Simulation summary

K2YO6I (space group Fm-3m), (110) surface, 5.8 Å film / r2SCAN+D3(BJ) / ionization energy 5.95 eV
BaTiV2O8 (barium titanium vanadium oxide) (space group P-3m1), (10-10) surface, film thickness 9.5 Å / HSE06 / ionization energy 8.34 eV
InGaAlP3 (space group Cc), (010) surface, 17.8 Å film / v2-sregTM / ionization energy 5.47 eV
TlCdInBr6 (thallium cadmium indium bromide) (space group P312), (11-20) surface, film thickness 14.0 Å / HSE06 / ionization energy 7.73 eV
ordered Ga0.5Al0.5Sb(100) (space group Pmn21), film thickness 8.7 Å / rev-vdW-DF2 / ionization energy 5.07 eV
RbGeSbBr6 (space group P312), (11-20) surface, 7.2 Å film / HSE06 / ionization energy 6.65 eV
MgCd2S3 (magnesium cadmium sulfide), film, in (10-10) orientation,, ~10 Å thick ({211} of the parent cubic lattice), outermost Cd replaced by Zn / PBEsol / ionization energy 5.69 eV
Bi2Te2Se(010) (space group P21/m), film thickness 10.8 Å / HSE06 (remark: doubtful: the cell's symmetry or starting geometry may have kept it from a lower structure) / ionization energy 5.47 eV
Rb2OsO4 (rubidium osmium oxide) (space group I-42m), (101) surface, film thickness 15.2 Å / r2SCAN / ionization energy 4.21 eV
Ag2Cr2SiS6(010) (space group C2/m), film thickness 10.2 Å / r2SCAN+rVV10 (remark: not the ground state) / ionization energy 5.42 eV
MgCd4Se5 (space group I-4), (100) surface, 9.6 Å film / r2SCAN / ionization energy 5.79 eV
In3AlN2As2 (space group Cm), (010) surface, 5.5 Å film / PBEsol / ionization energy 4.99 eV